Computed values

compound  symmetry  case  functional  result
B3 Ga1 N4  No. 44  at a pressure of 8 GPa  HSE06@PBE  calculated E_gap 2.17 eV
Ir5 Pd1  No. 6  at a pressure of 4 GPa  SG4  V/N 14.0 A^3/atom